YNiBi2 (P4/nmm) / r2SCAN meta-GGA / average Bader charge of Y: 1.65 e / average Bader charge of Ni: -0.46 e / average Bader charge of Bi: -0.60 e
AgCu2PdF8 (C2/m) / r2SCAN+U / average Bader charge of Ag: 1.24 e / average Bader charge of Cu: 1.44 e / average Bader charge of Pd: 1.40 e / average Bader charge of F: -0.69 e
Sr2Y4Sb3N2 (I4/mmm) / r2SCAN+rVV10 / average Bader charge of Sr: 1.40 e / average Bader charge of Y: 1.74 e / average Bader charge of Sb: -1.97 e / average Bader charge of N: -1.94 e
Zr3RuRh2 (P4/mmm) / r2SCAN meta-GGA / average Bader charge of Zr: 1.56 e / average Bader charge of Ru: -1.56 e / average Bader charge of Rh: -1.56 e
AgInBr4 (P-42c) / r2SCAN+rVV10 / average Bader charge of Ag: 0.47 e / average Bader charge of In: 1.45 e / average Bader charge of Br: -0.48 e
SrIr4In6 (I-42m) / r2SCAN meta-GGA / average Bader charge of Sr: 1.39 e / average Bader charge of Ir: -1.12 e / average Bader charge of In: 0.52 e
RaS (Fm-3m) / r2SCAN+rVV10 / average Bader charge of Ra: 1.49 e / average Bader charge of S: -1.49 e
CaRh2Ga2 (P4/mbm) / r2SCAN meta-GGA / average Bader charge of Ca: 1.29 e / average Bader charge of Rh: -0.93 e / average Bader charge of Ga: 0.29 e
BiNiV2O8 (P-3m1) / r2SCAN+U / average Bader charge of Bi: 2.21 e / average Bader charge of Ni: 1.45 e / average Bader charge of V: 2.27 e / average Bader charge of O: -1.03 e
Ca6ZrO8 (Fm-3m) / r2SCAN meta-GGA / average Bader charge of Ca: 1.55 e / average Bader charge of Zr: 2.56 e / average Bader charge of O: -1.48 e
Hf4SiC2P (P-6m2) / r2SCAN meta-GGA / average Bader charge of Hf: 1.81 e / average Bader charge of Si: -1.25 e / average Bader charge of C: -2.19 e / average Bader charge of P: -1.60 e
Sr3MgRh3 (Cmcm) / r2SCAN meta-GGA / average Bader charge of Sr: 1.25 e / average Bader charge of Mg: 1.30 e / average Bader charge of Rh: -1.68 e
ThAgSn (P6_3/mmc) / r2SCAN meta-GGA / average Bader charge of Th: 1.54 e / average Bader charge of Ag: -0.68 e / average Bader charge of Sn: -0.86 e
Tl3Ce3US8 (R-3m) / r2SCAN+rVV10 / average Bader charge of Tl: 0.62 e / average Bader charge of Ce: 1.88 e / average Bader charge of U: 2.12 e / average Bader charge of S: -1.20 e
Sr2NiCu3As4 (P-4m2) / r2SCAN meta-GGA / average Bader charge of Sr: 1.40 e / average Bader charge of Ni: -0.02 e / average Bader charge of Cu: 0.05 e / average Bader charge of As: -0.73 e
Zr6PtBi2 (P-62m) / r2SCAN meta-GGA / average Bader charge of Zr: 1.03 e / average Bader charge of Pt: -2.71 e / average Bader charge of Bi: -1.73 e
BaSrGeO4 (P212121) / r2SCAN meta-GGA / average Bader charge of Ba: 1.59 e / average Bader charge of Sr: 1.64 e / average Bader charge of Ge: 2.35 e / average Bader charge of O: -1.40 e
SrPdSn2Si (I4mm) / r2SCAN meta-GGA / average Bader charge of Sr: 1.41 e / average Bader charge of Pd: -1.01 e / average Bader charge of Sn: 0.02 e / average Bader charge of Si: -0.43 e
KTl3Th2Te6 (C2/m) / r2SCAN+rVV10 / average Bader charge of K: 0.77 e / average Bader charge of Tl: 0.49 e / average Bader charge of Th: 2.02 e / average Bader charge of Te: -1.05 e
Fe7Co4Ga (P-1) / r2SCAN meta-GGA / average Bader charge of Fe: 0.12 e / average Bader charge of Co: -0.19 e / average Bader charge of Ga: -0.06 e
LaMgNi8B2 (P6/mmm) / r2SCAN meta-GGA / average Bader charge of La: 1.41 e / average Bader charge of Mg: 1.62 e / average Bader charge of Ni: -0.31 e / average Bader charge of B: -0.27 e
MnRuBe4 (F-43m) / r2SCAN meta-GGA / average Bader charge of Mn: 0.40 e / average Bader charge of Ru: -2.66 e / average Bader charge of Be: 1.38 e
MnCo3Ga2 (P-3m1) / r2SCAN meta-GGA / average Bader charge of Mn: 0.56 e / average Bader charge of Co: -0.35 e / average Bader charge of Ga: 0.25 e
Hf2Rh3Sn2 (R3m) / r2SCAN meta-GGA / average Bader charge of Hf: 1.71 e / average Bader charge of Rh: -1.23 e / average Bader charge of Sn: 0.13 e